Computed values

1. NdOs2Si2 [I4/mmm, #139]: r2SCAN meta-GGA wavelength of the dip in R(λ) 390 nm, reflectance at the dip 32 %
2. Cs5OBrCl2 [Immm, #71]: r2SCAN+rVV10 nearest-neighbour Cs–O distance 2.77 angstrom, nearest-neighbour Cs–Cl distance 3.38 angstrom, nearest-neighbour Cs–Br distance 3.93 angstrom